Calculated properties

A gain peak (mostly the O-H stretch of OH bonded to Ge) in the infrared difference spectrum (after less before, reacting groups only, field normal to the surface, 20 cm-1 line width) of the step H2O(g) → OH* + H* (at neighbouring atoms of two dimers in one row (bare Ge and bare Ge)) on clean 2×1-reconstructed Si(001) surface (A_cell = 2.4 nm²) was studied in r2SCAN+rVV10 (remark: not checked against measurements; the product may have lower forms), where its IR intensity increase ΔI per cell, as one line of the same peak height equals 3.1 km/mol. A gain peak (mostly the O-H stretch of hydrogen-bonded OH bonded to Si; the higher in wavenumber of 2 such) in the infrared difference spectrum (after less before, reacting groups only, field normal to the surface, 20 cm-1 line width) of the step O-H* + Si(nPr)(OMe)3 → O-Si(OMe)3* + C3H8 on amorphous SiO2 surface with 4.1 OH groups per nm² (A_cell = 1.5 nm²) was studied in r2SCAN+rVV10 (remark: not checked against measurements; one small patch, and a learned potential made the glass; the product may have lower forms), where its IR intensity increase ΔI per cell, as one line of the same peak height equals 100 km/mol.